DFT results

compound  system  theory  isotropic ¹⁴N hyperfine coupling a [MHz]  axial ¹⁴N hyperfine coupling b (A∥ = a + 2b) [MHz]  quadrupole coupling eQVzz/h of ¹⁴N [MHz]  field-gradient asymmetry η  net spin on the atom (in its Voronoi cell) [electrons]  net p spin on the atom (in its PAW sphere) [electrons]
AlN  O substitutional on N adjacent to a Hf substitutional on Al (O_N–Hf_Al), charge -1, spin 1/2, about Cs symmetry, nucleus: N with 3 Al at 1.86 to 1.89 Å and 1 Hf at 2.09 Å, 2.09 Å from the atom with the most spin, mean of 2 alike  HSE06  0.71  1.34  -0.83  0.53  0.042  0.010